First-principles data

crystal	symmetry	system	functional	remark	result
NiCo$_{2}$W	P4/mmm	$\mathrm{Ag_{Ni}}$ defect, 1 in 8	MS1	doubtful: the average over energy may be far from the value at the Fermi level itself, and can even change the other way	DOS near E$_{F}$ (about ±0.4 eV) 0.941 states/eV per atom
Sn$_{3}$Zr$_{5}$P	P6$_{3}$/mcm	$\mathrm{As_{P}}$ defect, 1 in 4	HSE06	-	DOS near E$_{F}$ (about ±0.4 eV) 0.397 states/eV per atom
ZnTi$_{3}$N	Cmcm	-	LDA	-	DOS near E$_{F}$ (about ±0.4 eV) 0.739 states/eV per atom
Al$_{2}$NbHf$_{3}$	P$\bar{3}$m1	$\mathrm{Zr_{Hf}}$ defect (11-fold site), 1 in 18	r2SCAN	-	DOS near E$_{F}$ (about ±0.4 eV) 0.750 states/eV per atom
TaSi2	P3212	Co substituting for Si, 1 in 18	HSE06	-	DOS near E$_{F}$ (about ±0.4 eV) 0.225 states/eV per atom; near-E$_{F}$ spin polarization -2.46 %; net spin magnetisation per cell 1.907 μ_B; max. atomic spin moment m$_{s}$ 1.872 μ_B
BaAg7Zn5	Cm	Pb substituting for Ag (next to 6 Ag, 2 Ba and 4 Zn), 1 in 14	HSE06	-	DOS near E$_{F}$ (about ±0.4 eV) 0.291 states/eV per atom
LaScC	Pmmn	-	HSEsol	-	DOS near E$_{F}$ (about ±0.4 eV) 0.622 states/eV per atom
Zn$_{8}$Ti$_{3}$Hf	P3m1	neutral $\mathrm{Hf_{Zn}}$ defect (site 1 of 4), 36-atom cell	r2SCAN	-	DOS near E$_{F}$ (about ±0.4 eV) 0.469 states/eV per atom; near-E$_{F}$ spin polarization -9.28 %; net spin magnetisation per cell 14.74 μ_B; max. atomic spin moment m$_{s}$ 1.346 μ_B
W$_{4}$V$_{9}$	R$\bar{3}$m	neutral $\mathrm{Va_{W}}$ defect (15-fold site), 52-atom cell	HISS	-	DOS near E$_{F}$ (about ±0.4 eV) 0.476 states/eV per atom
Zr$_{8}$Ge$_{2}$C$_{3}$N$_{3}$	P$\bar{3}$m1	neutral $\mathrm{Vac_{C}}$ defect (site 2 of 2), 48-atom cell	r2SCAN+SOC	-	DOS near E$_{F}$ (about ±0.4 eV) 0.339 states/eV per atom
PbSiC$_{2}$	Amm2	-	r2SCAN	-	DOS near E$_{F}$ (about ±0.4 eV) 0.214 states/eV per atom
Ti3Pd2Al2	R-3m	neutral Ti vacancy (next to 6 Al, 6 Pd and 2 Ti), 28-atom cell	r2SCAN+D3(BJ)-ATM	-	DOS near E$_{F}$ (about ±0.4 eV) 0.517 states/eV per atom; near-E$_{F}$ spin polarization 20.74 %; net spin magnetisation per cell 13.57 μ_B; max. atomic spin moment m$_{s}$ 1.264 μ_B
Mo$_{2}$NbHf$_{3}$N$_{6}$	R3	neutral $\mathrm{Vac_{Hf}}$ defect (site 1 of 3), 48-atom cell	PBEsol	-	DOS near E$_{F}$ (about ±0.4 eV) 0.354 states/eV per atom
La2TiIr4Ge3	C222	Cu substituting for Ir (site 1 of 3), 1 in 12	r2SCAN	-	DOS near E$_{F}$ (about ±0.4 eV) 0.664 states/eV per atom
Ni$_{2}$Pt$_{3}$Co$_{2}$Fe	P4mm	-	optPBE-vdW	-	DOS near E$_{F}$ (about ±0.4 eV) 1.280 states/eV per atom; near-E$_{F}$ spin polarization -45.13 %; max. atomic spin moment m$_{s}$ 2.729 μ_B
Zr2Ti6Si7Ge	Cm	neutral Ti vacancy (site 4 of 5), 32-atom cell	PBEsol	-	DOS near E$_{F}$ (about ±0.4 eV) 0.457 states/eV per atom
Al$_{6}$AuBa	P4/mmm	$\mathrm{Sn_{Al}}$ defect (5-fold site), 1 in 24	LDA	-	DOS near E$_{F}$ (about ±0.4 eV) 0.274 states/eV per atom
FeTa$_{4}$P	P4/mcc	$\mathrm{Nb_{Ta}}$ defect, 1 in 16	HSE06	-	DOS near E$_{F}$ (about ±0.4 eV) 0.531 states/eV per atom
Ga$_{2}$Au$_{2}$Sr	Cmme	$\mathrm{Hg_{Ga}}$ defect (5-fold site), 1 in 12	r2SCAN	-	DOS near E$_{F}$ (about ±0.4 eV) 0.411 states/eV per atom
CuPd$_{3}$Y$_{4}$	Pmm2	neutral $\mathrm{Vac_{Y}}$ defect (next to 2 Cu and 5 Pd), 32-atom cell	r2SCAN	-	DOS near E$_{F}$ (about ±0.4 eV) 0.660 states/eV per atom
Pd$_{2}$Co$_{5}$Fe$_{7}$	P4/mmm	-	PBEsol	-	DOS near E$_{F}$ (about ±0.4 eV) 0.833 states/eV per atom; near-E$_{F}$ spin polarization -60.57 %; max. atomic spin moment m$_{s}$ 2.874 μ_B
Ni$_{2}$CoMgC	P4/mmm	-	LDA	-	DOS near E$_{F}$ (about ±0.4 eV) 0.651 states/eV per atom
BaLaTi2O5	P4/mmm	-	r2SCAN+D3(BJ)+SOC	-	DOS near E$_{F}$ (about ±0.4 eV) 0.351 states/eV per atom
WZnN$_{2}$	P6$_{3}$mc	$\mathrm{Bi_{W}}$ defect, 1 in 8	HSE06	-	DOS near E$_{F}$ (about ±0.4 eV) 0.110 states/eV per atom
ε-Ni$_{3}$N	-	$\mathrm{Zn_{Ni}}$ defect, 1 in 18	LDA	-	DOS near E$_{F}$ (about ±0.4 eV) 0.589 states/eV per atom
CoUBa$_{2}$O$_{6}$	Fm$\bar{3}$m	-	PBEsol+U	doubtful	DOS near E$_{F}$ (about ±0.4 eV) 0.395 states/eV per atom; near-E$_{F}$ spin polarization -89.47 %
TiFeH	Pmma	-	r2SCAN	doubtful: the cells may be in different spin or electronic states, so their differences needn't come from the stated change	DOS near E$_{F}$ (about ±0.4 eV) 0.541 states/eV per atom; Voigt–Reuss–Hill shear modulus 92.46 GPa; Young's modulus (Voigt–Reuss–Hill average) 240.1 GPa
La2Pt8P	Cm	neutral La vacancy, 33-atom cell	HISS	-	DOS near E$_{F}$ (about ±0.4 eV) 0.334 states/eV per atom
Al$_{2}$CuPt$_{2}$Ru	P$\bar{4}$m2	neutral $\mathrm{Vac_{Al}}$ defect (site 2 of 2), 24-atom cell	LDA	-	DOS near E$_{F}$ (about ±0.4 eV) 0.843 states/eV per atom
MoHfSb	I4/mmm	$\mathrm{Re_{Mo}}$ defect, 10% Re	PBEsol	-	DOS near E$_{F}$ (about ±0.4 eV) 0.424 states/eV per atom
PdNb2S6	C2/m	neutral Nb vacancy, 27-atom cell	HSE06	-	DOS near E$_{F}$ (about ±0.4 eV) 0.159 states/eV per atom
BiGaZr$_{6}$	Pm$\bar{3}$	-	r2SCAN+SOC	-	DOS near E$_{F}$ (about ±0.4 eV) 1.150 states/eV per atom